Calculated properties

Compound	Symmetry	Method	Remark	Result
monoclinic Ba$_{3}$ZnNi$_{2}$O$_{6}$	No. 5	DFT-r2SCAN	-	shear modulus (Hill average) 34.70 GPa; Young's modulus (Hill average) 92.55 GPa; largest spin moment on one atom 1.545 μB; energy of mixing from BaZnO2 and BaNiO2 in the P3121 structure 6.597 meV/atom; Poisson's ratio (Hill average) 0.333; longitudinal speed of sound in a polycrystal 4.907 km/s
CaRuO3	R-3c	DFT-r2SCAN	doubtful	shear modulus (Hill average) 40.82 GPa; Young's modulus (Hill average) 114.5 GPa; elastic constant C11 336.8 GPa; elastic constant C12 173.2 GPa; elastic constant C13 136.9 GPa; elastic constant C33 235.9 GPa
cubic CsK$_{3}$Au$_{4}$	No. 229	AM05	-	shear modulus (Hill average) 8.76 GPa; Young's modulus (Hill average) 21.98 GPa; highest zone-centre vibration of the computed cell 122.9 cm⁻¹; energy of mixing from CsAu and KAu in the Pm-3m structure 19.80 meV/atom; Poisson's ratio (Hill average) 0.254; longitudinal speed of sound in a polycrystal 1.976 km/s
orthorhombic Ta$_{3}$Mn$_{3}$Co$_{3}$AlGa$_{2}$	No. 44	DFT-PBEsol	-	shear modulus (Hill average) 120.7 GPa; Young's modulus (Hill average) 308.6 GPa; highest zone-centre vibration of the computed cell 349.2 cm⁻¹; energy of mixing from TaMnCoGa and TaMnCoAl in the F-43m structure -0.828 meV/atom; Poisson's ratio (Hill average) 0.279; longitudinal speed of sound in a polycrystal 5.850 km/s
rhombohedral trimanganese silicide	No. 166	PET-OMat-S (machine-learned potential)	-	shear modulus (Hill average) 68.28 GPa; Young's modulus (Hill average) 168.6 GPa; Poisson's ratio (Hill average) 0.235; longitudinal speed of sound in a polycrystal 5.356 km/s; transverse speed of sound in a polycrystal 3.153 km/s; elastic Debye temperature 458.8 K
tetragonal LaY$_{2}$In	No. 119	MACE-MPA-0 (machine-learned potential)	-	shear modulus (Hill average) 25.50 GPa; Young's modulus (Hill average) 63.56 GPa; elastic constant C11 62.14 GPa; elastic constant C12 33.23 GPa; elastic constant C13 27.48 GPa; elastic constant C33 75.62 GPa
tetragonal La$_{4}$CoTe$_{2}$	No. 139	PET-OMat-S (machine-learned potential)	-	shear modulus (Hill average) 13.30 GPa; Young's modulus (Hill average) 36.22 GPa; elastic constant C11 60.50 GPa; elastic constant C12 28.81 GPa; elastic constant C13 32.62 GPa; elastic constant C33 90.49 GPa
cubic HfPdAgAl	No. 216	PET-OMAD-S (machine-learned potential)	-	shear modulus (Hill average) 27.98 GPa; Young's modulus (Hill average) 78.73 GPa; elastic constant C11 158.4 GPa; elastic constant C12 132.5 GPa; elastic constant C44 46.46 GPa; Poisson's ratio (Hill average) 0.407
hexagonal ScTi$_{3}$In$_{3}$	No. 176	MACE-MPA-0 (machine-learned potential)	-	shear modulus (Hill average) 29.82 GPa; Young's modulus (Hill average) 79.79 GPa; elastic constant C11 127.5 GPa; elastic constant C12 66.63 GPa; elastic constant C13 55.54 GPa; elastic constant C33 128.3 GPa
orthorhombic InAl$_{2}$P$_{2}$As	No. 44	DFT-HSE06	-	shear modulus (Hill average) 42.40 GPa; Young's modulus (Hill average) 107.8 GPa; Poisson's ratio (Hill average) 0.271; longitudinal speed of sound in a polycrystal 6.048 km/s; transverse speed of sound in a polycrystal 3.388 km/s; elastic Debye temperature 395.3 K
trigonal LiRhS$_{2}$	No. 164	AM05	-	shear modulus (Hill average) 41.38 GPa; Young's modulus (Hill average) 104.5 GPa; elastic constant C11 169.6 GPa; elastic constant C12 59.71 GPa; elastic constant C13 39.92 GPa; elastic constant C33 86.54 GPa
cubic Hf$_{4}$Ta$_{4}$Mn$_{7}$Ru	No. 215	SevenNet-l3i5 (machine-learned potential)	-	shear modulus (Hill average) 17.20 GPa; Young's modulus (Hill average) 49.95 GPa; highest zone-centre vibration of the computed cell 228.9 cm⁻¹; energy of mixing from HfTaMn2 and HfTaRu2 in the Fm-3m structure 5.627 meV/atom; Poisson's ratio (Hill average) 0.452; longitudinal speed of sound in a polycrystal 3.880 km/s